orthorhombic TlBr was studied in a calculation of masses (PBEsol's bands fitted to HSE06's, with spin-orbit coupling), where its HSE06 Fermi surface complexity factor for electrons equals 2.3, its HSE06 electron DOS mass equals 0.58 m0, its effective mass m* of electrons along the axis of smallest mass from the HSE06 hybrid functional equals 0.31 m0, its effective mass m* of electrons along the axis of largest mass from the HSE06 hybrid functional equals 0.35 m0, its min[E_CB2(k) − E_CB1(k)] for k near the CBM (HSE06) equals 0.39 eV and its assured electron complexity factor (HSE06) equals 2.0.

TlI-type SnS was studied in a calculation of masses (PBEsol's bands fitted to HSE06's, without spin-orbit coupling), where its HSE06 Fermi surface complexity factor for electrons equals 2.5, its HSE06 electron DOS mass equals 0.37 m0, its effective mass m* of electrons along the axis of smallest mass from the HSE06 hybrid functional equals 0.08 m0, its effective mass m* of electrons along the axis of largest mass from the HSE06 hybrid functional equals 0.95 m0, its min[E_CB2(k) − E_CB1(k)] for k near the CBM (HSE06) equals 2.65 eV and its assured electron complexity factor (HSE06) equals 2.5.